Relaxed structures from a DFT study of In on Sn's site next to Sb on Sn's site in SnO2 (P42/mnm)

They can include metastable forms, forms that only their symmetry keeps from distorting, and reference structures, such as a clean host or a free molecule. Many lattices were held, and may come from another functional. Learned potentials proposed many of the starting structures, and made any amorphous part.

A supercell with the defect (1 In, 80 O, 1 Sb and 38 Sn atoms, charge +1, net moment 1 μB), relaxed in HSE06:
120
Lattice="9.5191 -4.7596 -6.4013 -4.7596 -9.5191 6.4013 -9.5191 4.7596 -6.4013" pbc="T T T"
O 0.912 -0.911 -11.076
O 1.478 -3.319 -9.594
O -1.413 -1.43 -9.592
Sb 0.002 -0.005 -9.59
O -3.335 1.474 -9.588
O 0.91 -0.91 -8.054
O -3.838 -5.669 -8.008
O -0.906 -3.834 -8.006
O 3.854 -3.836 -7.991
Sn -2.369 -2.402 -7.994
Sn 2.404 -2.397 -8.004
O -3.804 -0.94 -8.005
O -5.638 0.861 -7.992
In -4.85 -9.428 -6.351
O -3.267 -8.044 -6.412
O -1.445 -6.195 -6.397
O 3.309 -6.214 -6.396
Sn -4.759 -4.766 -6.396
Sn 0.013 -4.758 -6.398
Sn 4.773 -4.763 -6.397
O -3.29 -3.311 -6.39
O 1.449 -3.277 -6.403
O 6.249 -3.318 -6.386
O -6.201 -1.469 -6.399
O -1.441 -1.462 -6.404
Sn -4.72 -0.042 -6.387
Sn 0.003 -0.007 -6.412
O -8.078 1.49 -6.41
O -3.299 1.451 -6.416
O -0.937 -8.595 -4.79
O 3.838 -8.598 -4.802
Sn 7.156 -7.155 -4.818
Sn -7.168 -7.112 -4.779
Sn -2.384 -7.138 -4.815
Sn 2.383 -7.14 -4.8
O -3.846 -5.693 -4.789
O 0.932 -5.676 -4.793
O 5.709 -5.689 -4.804
O -5.681 -3.841 -4.802
O -0.905 -3.838 -4.792
O 3.843 -3.837 -4.795
Sn -7.136 -2.381 -4.8
Sn -2.36 -2.394 -4.793
Sn 2.375 -2.372 -4.793
O -8.589 -0.919 -4.808
O -3.806 -0.928 -4.784
O 0.906 -0.904 -4.801
O -5.676 0.919 -4.818
Sn -7.141 2.383 -4.789
O -5.712 -8.571 -4.619
O -1.441 -10.986 -3.194
Sn 0 -9.512 -3.196
Sn 4.756 -9.512 -3.203
O -3.341 -8.101 -3.188
O 1.457 -8.06 -3.198
O 6.241 -8.052 -3.208
O -6.252 -6.182 -3.185
O -1.476 -6.238 -3.202
O 3.315 -6.228 -3.199
Sn -4.765 -4.754 -3.198
Sn -0.002 -4.775 -3.196
Sn 4.785 -4.793 -3.212
Sn -9.525 -4.741 -3.196
O -8.062 -3.296 -3.198
O -3.293 -3.307 -3.2
O 1.465 -3.304 -3.182
O -10.98 -1.458 -3.202
O -6.212 -1.454 -3.203
O -1.421 -1.469 -3.186
Sn -9.506 -0.013 -3.199
Sn -4.76 0.004 -3.201
O -3.318 1.473 -3.215
O -5.668 -8.618 -1.652
O 0.959 -0.959 -1.68
Sn 2.372 -11.89 -1.607
O 0.915 -10.438 -1.59
O -0.937 -8.595 -1.603
O 3.842 -8.6 -1.596
Sn -7.166 -7.121 -1.606
Sn -2.385 -7.135 -1.592
Sn 2.385 -7.145 -1.597
O -8.629 -5.678 -1.591
O -3.85 -5.698 -1.605
O 0.931 -5.68 -1.595
O -0.925 -3.851 -1.605
O -10.454 -3.825 -1.605
O -5.675 -3.831 -1.598
Sn 2.481 -2.483 -1.597
Sn -11.897 -2.354 -1.593
Sn -7.13 -2.376 -1.598
Sn -2.393 -2.392 -1.593
O -8.586 -0.919 -1.596
O -3.834 -0.921 -1.604
O -1.483 -10.958 -0.001
O 3.317 -11.006 0.015
Sn -0.012 -9.505 0
O -3.312 -8.07 -0.005
O 1.454 -8.06 0.002
O -11.018 -6.195 -0.009
O -6.228 -6.218 -0.017
O -1.464 -6.22 0.006
Sn -4.765 -4.767 0
Sn -0.004 -4.761 0
Sn -9.54 -4.732 -0.001
O -8.065 -3.294 0.001
O -3.308 -3.329 0.003
O -1.459 -1.507 -0.012
O -5.717 -8.566 1.532
O 0.898 -10.433 1.601
O -0.937 -8.596 1.604
Sn -7.173 -7.108 1.588
Sn -2.386 -7.141 1.605
O -8.623 -5.669 1.587
O -3.848 -5.697 1.606
O -0.906 -3.839 1.61
Sn -4.844 -9.435 3.128
O -1.464 -10.977 3.22
O -3.303 -8.085 3.214
O -6.235 -6.199 3.186
O -5.708 -8.573 4.722
